According to HSE06 on r²SCAN geometries, an O atom (bonded to 2 In, 1 Ga and 1 Zn; 3.11 Å from the defect) at an O vacancy holding one H (charge +1; as H on metal; the missing O was bonded to 1 Ga and 3 Zn; nearest metals Zn at 1.8 Å, Zn at 1.9 Å, Zn at 2.6 Å, Ga at 3.0 Å and In at 3.4 Å) in amorphous-phase InGaZnO4 (remark: such values missed their lab check; a learned potential made the glass) has a ¹⁷O quadrupolar coupling constant C_Q of -3.13 MHz.